DFT results

HSE06 ΔSCF on r2SCAN+rVV10 geometries predicts that a Cl atom (bonded to Al) of intact adsorbed AlCl3 on bare GaN(10-10) (coverage 1.01 per nm²) (remark: its lab check passed, but had no case like this; at best metastable, as a reacted form is lower) has a Cl 2p3/2 core ionization energy (relative to the vacuum level of the surface with no adsorbate, calibrated using one experimental peak) of 204.04 eV.

RPBE//r2SCAN+rVV10 gives the reaction Zr(OiPr)* + 3 F* → Zr vacancy + ZrF3(OiPr)(g) at a top Zr atom (originally bonded to 6 F; already out on the surface, 6.4 Å from its lattice site) on fluorinated monoclinic ZrO2(-111), with 18.0 F per nm² (in a rebuilt form of the surface, 1.33 nm² cell) (remark: not checked against measurements; includes a rearrangement of the surface; the surface has many rebuilt forms, and lower ones may exist; the surface is metastable, as it has a lower form) a desorption energy of the etching product of -0.96 eV.

r2SCAN gives C on As's site next to a vacancy of As in zinc-blende GaAs (space group F-43m) (charge 0, C1 symmetry, local vibrational mode: the 2nd highest of 3) a harmonic frequency ω of 563 cm^-1, a harmonic frequency calculated in the 64-atom host supercell with one k-point of 568 cm^-1 and a harmonic frequency with ¹³C substituted for ¹²C at the defect C atom of 542 cm^-1.

HSE06 on r2SCAN geometries gives an O atom (bonded to 2 In and 1 Ga; 3.94 Å from the defect) at an O vacancy holding two H (charge 0; as two H on metals; the missing O was bonded to 3 Ga; nearest metals Ga at 1.9 Å, Ga at 2.3 Å, Ga at 2.4 Å, Ga at 2.9 Å and Ga at 3.0 Å) in amorphous In-Ga oxide (In:Ga = 1:2) (remark: such values missed their lab check; a learned potential made the glass) a ¹⁷O QCC (C_Q) of 4.58 MHz.

r2SCAN with a full core hole gives an O atom (neighbours Ga at 1.89 Å (which has 4 O), Zn at 1.91 Å (3 O), Ga at 2.03 Å (3 O); 2.69 Å from the defect) at an O vacancy (charge 0; the missing O was bonded to 2 Ga and 1 Zn; nearest metals Ga at 1.5 Å, Ga at 1.7 Å, Zn at 2.6 Å, Zn at 3.2 Å and Ga at 3.6 Å) in amorphous gallium-zinc oxide (2:1 Ga:Zn) (remark: such values missed their lab check; a learned potential made the glass) a change in oxygen K-edge X-ray absorption onset energy from that of the same atom without the defect of -0.30 eV and a ΔE_centroid (O K-edge XAS, relative to the same atom without the defect) of -0.06 eV.

r2SCAN predicts that hexagonal SiC (4H, P6₃mc) containing 3.8×10²⁰ Sb atoms/cm³ in place of 0.781% of the C atoms (neutral dopants in periodic images, 4 Si neighbours (hexagonal site), cell of undoped host at r2SCAN, 3m) (remark: the same calculation in HSE06 missed its lab check; another form is close in energy, and other methods may prefer it) has a relative SOC correction to m_opt for the undoped host with rigid bands at the same electron concentration n of 0.0 %.

PBEsol gives NiGe (space group Pnma, orthorhombic) (structure type MnP, lattice parameters b < a < c, [100] tensile test under uniaxial stress conditions) (remark: not checked against measurements) an engineering strain at the peak of the tensile stress–strain curve of 25 %.

r2SCAN+rVV10 predicts that a C atom (bonded to 3 H and C) of intact adsorbed EtOH on clean bixbyite In2O3(111) surface (adsorbate coverage of 0.56 per nm²) has a r(C-H) of 1.09 Å, a C-C bond distance of 1.51 Å and a Δz above the uppermost heavy atom of the adsorbate-free surface of 2.1 Å.

RPBE//r2SCAN+rVV10 predicts that the reaction H(surface) + HBr(g) → Br(surface) + H2(g) on Ge(100) 2×1 with both atoms of every dimer bearing one H, and Br in place of 0.8 H per nm² (1.28 nm² surface cell) (remark: r2SCAN+rVV10 missed its lab check on metals) has a mean energy change of the reaction on going from zero to this coverage of -0.73 eV.

r2SCAN molecular dynamics gives the recoil ejection of GaCl from the surface of reconstructed OH-terminated amorphous InGaZnO4 after addition of HCl at 1.7 per nm² (9.045 eV recoil of GaCl as a whole along the outward surface normal, 3 Ga-O bonds to the surface, Ga 1.71 Å below the highest atom, 1.16 nm² cell, 0 K, single trajectory, departing fragment = kicked atoms plus any ligands still attached, minus any atoms that broke away) (remark: may be off, as the trajectory didn't conserve energy well; a learned potential made the glass) a sum of the atomic-sphere magnetic moments of the departing fragment at 181.3 fs of 0.00 μ_B, a sum of the atomic-sphere magnetic moments of the departing fragment at 238.68 fs of 0.00 μ_B, a sum of the atomic-sphere magnetic moments of the departing fragment at 339.18 fs of 0.00 μ_B and a sum of the atomic-sphere magnetic moments of the departing fragment at 442.68 fs of 0.00 μ_B.

rev-vdW-DF2 predicts that the band of the Si-N stretch of NH2 bonded to Si (mixed with the motion of the slab's own bonds; one mode per cell) at the reacting site before the step N-H* + B2H6 → N-B2H5* + H2 on β-Si3N4(0001) with 6.0 NH2 and 6.0 NH per nm² (1.5 nm² cell) has a mean bond distance of the stretching bonds of 1.741 Å.

RPBE on r2SCAN geometries predicts that palladium diffusion by exchange with a vacancy in Ni2Si (space group Pnma, orthorhombic) (Ni sublattice, paired with V_Ni, lattice parameters b < a < c) (remark: the same calculation in r2SCAN missed its lab check) has a diffusion activation energy at constant vacancy concentration of 1.10 eV.